Computed values

[PBEsol (partly with r2SCAN force constants) + T-matrix and Boltzmann transport] rutile SnO2, Cu_Sn center, RTA at 300 K, q = -1, S = 2/2, n_def = 1×10²⁰ cm⁻³, without phonon–carrier scattering (remark: the same calculation in r2SCAN missed its lab check on dopants that give free carriers; the defect's scattering is probably a little low; leaves out scattering by the defect's spin or reorientation): cut-off frequency below which phonon modes account for 50% of the lattice heat conduction = 2.7 THz, phonon mean free path at 50% cumulative thermal conductivity = 65 nm
[rev-vdW-DF2] SiH3SiH2SiH2 adsorbed on Si-terminated NbSi2(10-12) precovered with 5.2 I per nm², 1.53 nm² cell (remark: this method missed its lab check on clean surfaces; the layer rearranges into a higher form than its reference, and a lower one may exist; an adsorbed state may be short-lived): adsorption energy difference from the bare surface (positive if weaker) = 0.93 eV
[harmonic transition-state theory on optB88-vdW//rev-vdW-DF2] reaction Mo(OH)Cl4* + H* → MoCl4* + H2O* on Mo/Si-terminated tetragonal MoSi2(110) (remark: the same calculation in rev-vdW-DF2 missed its lab check on barriers; the saddle is only one stage's, and another may be higher; DFT didn't follow the whole path): log10 of the forward reaction rate per site in s⁻¹ at unit coverages and 200 °C = 0.3, log10 of the forward reaction rate per site in s⁻¹ at unit coverages and 300 °C = 2.5, log10 of the forward reaction rate per site in s⁻¹ at unit coverages and 400 °C = 4.0, log10 of the backward rate constant in site⁻¹ s⁻¹ at 300 °C and unit coverages = 3.8
[PW6B95-D3(BJ)//ωB97X-D3(BJ)] reactant complex of the gas-phase ligand exchange Rh(Me-amd)(CO)2 + Al(CH3)3 → Rh(CH3)(CO)2 + Al(Me-amd)(CH3)2, singlet; Me-amd: N,N'-dimethylacetamidinate (remark: not checked against measurements): ΔH(298 K) relative to separated reactants = -98.0 kJ/mol
[optB88-vdW//rev-vdW-DF2] loss of one H atom from adsorbed CH3CH2I to the Mo(110) surface, leaving CH2CH2I* and H*, at an oxygen precoverage of 10.7 atoms per nm², slab cell with a surface area of 1.12 nm² (remark: not checked against measurements; the layer rearranges into a higher form than its reference, and a lower one may exist; the layer rearranges into a lower form than its reference; the layer has a lower arrangement that the search missed): ΔE_rxn (species adsorbed separately) = 0.45 eV
[r2SCAN] amorphous In-Ga-Zn oxide (In:Ga:Zn = 1:4:1), O atom (of a hydroxyl; neighbours Zn at 2.09 Å (which has 4 O), In at 2.13 Å (5 O), Zn at 2.22 Å (5 O); H at 1.041 Å; 1.04 Å from the defect) at interstitial H (charge -1; as a hydroxyl; nearest metals Zn at 2.4 Å, Ga at 2.5 Å, In at 2.6 Å, Zn at 2.7 Å and Zn at 2.7 Å) (remark: such values missed their lab check; a learned potential made the glass; it may ionize in a larger cell; metals trap two of the electrons, and in HSE06 such forms are almost never as stable as charge +1): C_Q (e²qQ/h) of ¹⁷O = -2.16 MHz, electric field gradient asymmetry parameter = 0.18
[RPBE at r2SCAN's lattice] wurtzite AlN, (O_N–S_N) defect complex, charge 0, C1 symmetry, local vibrational mode: the only one, in a phonon gap (remark: its lab check passed, but had no case like this): harmonic frequency ω = 593 cm-1
[r2SCAN] amorphous GaZnO_x (Ga/Zn = 1/2), O atom (neighbours Zn at 1.95 Å (which has 4 O), Zn at 1.98 Å (4 O), Zn at 2.01 Å (4 O), Zn at 2.02 Å (3 O); 3.26 Å from the defect) at an O vacancy (charge 0; the missing O was bonded to 4 Zn; nearest metals Zn at 1.5 Å, Zn at 1.6 Å, Zn at 1.9 Å, Zn at 2.2 Å and Zn at 3.1 Å) (remark: such values missed their lab check; a learned potential made the glass): C_Q (e²qQ/h) of ¹⁷O = 3.52 MHz, electric field gradient asymmetry parameter = 0.83
[ωB97X-D3(BJ)] gaseous Se(NEtMe)2⁻, doublet, in loosely held pieces, anion of: bis(ethylmethylamido)selenium: Hirshfeld partial charge on selenium = -0.47 e, Hirshfeld spin population on the Se atom = 0.02
[HSE06] h-BN (space group P63/mmc), C on B's site next to C on N's site, at the measured lattice, charge -1, spin 1/2, about C2v symmetry, nucleus: C with 1 C at 1.40 Å and 2 B at 1.48 Å, part of the defect, 1.4 Å from the atom with the most spin: principal ¹³C hyperfine coupling constant of smallest magnitude = -24.8 MHz, ¹³C hyperfine principal value A2 (intermediate in magnitude) = -27.7 MHz, largest-magnitude principal value of the ¹³C hyperfine tensor = -28.5 MHz, core spin-polarisation contribution to the ¹³C Fermi contact term = 3.59 MHz
[r2SCAN] amorphous InGaO_x (In/Ga = 2/1), In atom (bonded to 5 O; 3.55 Å from the defect) at an O vacancy holding one H (charge -1; as H on metal; the missing O was bonded to 2 In and 1 Ga; nearest metals Ga at 1.9 Å, In at 2.2 Å, In at 2.3 Å, In at 3.0 Å and In at 3.6 Å) (remark: not checked against measurements; a learned potential made the glass; it may ionize in a larger cell; metals trap two of the electrons, and in HSE06 such forms are almost never as stable as charge +1; includes a lasting rearrangement of the glass; without the cell's charged background, about 0.2 eV higher per unit of positive charge; with the core hole its sign may differ): initial-state In 1s core-level binding energy shift relative to the In average in the defect-free film = -0.33 eV, In 1s binding energy shift in the initial-state approximation, relative to the same atom without the defect = -0.30 eV
[transition-state theory on r2SCAN+rVV10] non-crystalline Nb2O5, reaction Nb-O + H2 → Nb-H + H-O of one molecule with one Nb-O bond, site selected as typical, Nb–O distance 2 Å, first shell of 6 O for the attacked Nb and 2 Nb for the leaving O, Nb–O–Nb = 163° (remark: not checked against measurements; a learned potential made the glass; reducing the cations instead may be far more favourable; rough, as the saddle's unstable mode wasn't resolved; the attacked bond doesn't fully break; a higher saddle may lie on the way; no tunnelling or back reaction): log10 of the frequency factor in s⁻¹ at 25 °C, zero-point term included = 12.2, log10 of the frequency factor in s⁻¹ at 400 °C, zero-point term included = 12.0, log10 of the frequency factor in s⁻¹ at 900 °C, zero-point term included = 11.8